SrCu2S2 (P-3m1)
functional: DFT-HSE06
formation energy: -1.10 eV atom⁻¹

Gd2NiSb4 (P-4m2)
functional: r2SCAN+rVV10
formation energy: -0.85 eV atom⁻¹

PtCuZn (I4mm)
functional: DFT-r2SCAN
formation energy: -0.33 eV atom⁻¹

KAg2SbS4 (I-42m)
functional: DFT-r2SCAN
formation energy: -0.49 eV atom⁻¹

tricesium phosphate (I-42m)
functional: DFT-r2SCAN
formation energy: -2.27 eV atom⁻¹
experiment: Cs3PO4 (Pnma): formation enthalpy = -2.473 eV/atom (298 K)

LiTlSr2O4 (P2/m)
functional: DFT-r2SCAN
formation energy: -2.05 eV atom⁻¹

RbGe3AsS5 (C2)
functional: r2SCAN+rVV10
formation energy: -0.55 eV atom⁻¹

FeGe2 (I4/mcm)
functional: DFT-PBE
formation energy: -0.07 eV atom⁻¹

TmFe4Ge2 (P42/mnm)
functional: DFT-r2SCAN
formation energy: -0.27 eV atom⁻¹

KNi4As3 (P4/mmm)
functional: DFT-PBEsol
formation energy: -0.33 eV atom⁻¹

Na4Cu3Cr6Se12 (P1)
functional: r2SCAN+rVV10
formation energy: -0.79 eV atom⁻¹

Mn2GeTcO6 (R3)
functional: r2SCAN+U
formation energy: -1.93 eV atom⁻¹